Simulation summary

SevenNet-0 (machine-learned potential) gives AlB2-type scandium diboride (ε_[0001] = +3%, uniaxial) an elastic strain energy of 4.500 meV atom⁻¹ and an applied uniaxial stress (σ > 0 for tension) of 4.803 GPa. DFT (LDA) predicts that Al5C3N (No. 186) (ε_[11-20] = +0.5%, uniaxial) has an elastic strain energy of 0.243 meV atom⁻¹ and an applied uniaxial stress (σ > 0 for tension) of 1.472 GPa. hybrid DFT (HSE06) predicts that D019 Fe3Ga (P63/mmc) (+1.6% biaxial strain in the (10-10) plane) (remark: doubtful) has an elastic strain energy of 4.613 meV atom⁻¹ and a ⟨σ_∥⟩ (tension positive) of 3.422 GPa. DFT (r2SCAN) predicts that B4P2AsSb (P-4m2) (-4.5% uniaxial strain along [001], other dimensions held) has an elastic strain energy of 26.54 meV atom⁻¹ and an applied uniaxial stress (σ > 0 for tension) of -13.91 GPa. MACE-MPA-0 (machine-learned potential) gives CoNiO2 (No. 166) ((0001) plane strained biaxially by +3.6%, remaining dimensions unchanged) an elastic strain energy of 15.97 meV atom⁻¹ and a ⟨σ_∥⟩ (tension positive) of 4.705 GPa. MACE-MPA-0 (machine-learned potential) gives NiFe2Hf3 (No. 123) (ε_[100] = +2%, uniaxial) an elastic strain energy of 3.493 meV atom⁻¹ and an applied uniaxial stress (σ > 0 for tension) of 3.573 GPa. DFT (r2SCAN) predicts that Y2MgF8 (No. 12) (ε_[010] = +1.5%, uniaxial) has an elastic strain energy of 1.707 meV atom⁻¹ and an applied uniaxial stress (σ > 0 for tension) of 2.813 GPa. MACE-MPA-0 (machine-learned potential) predicts that ZnCuY2As2O2 (No. 115) ((110) plane strained biaxially by +2.4%, remaining dimensions unchanged) has an elastic strain energy of 11.72 meV atom⁻¹ and a ⟨σ_∥⟩ (tension positive) of 4.408 GPa.